zinc-blende InP in F-43m, Rh on In's site, charge +2, atom: P with 1 Rh at 2.27 Å and 3 In at 2.65 Å, 2.3 Å from the defect | r2SCAN ΔSCF (remark: such values missed their lab check, which had only other elements; one k-point can split like atoms by about 0.3 eV; less sure, as charge may have moved towards the hole) | E_B(P 2p) − E_B(P 2p, perfect crystal): 0.91 eV | screening contribution to the P 2p binding-energy shift with respect to the pristine crystal: -0.28 eV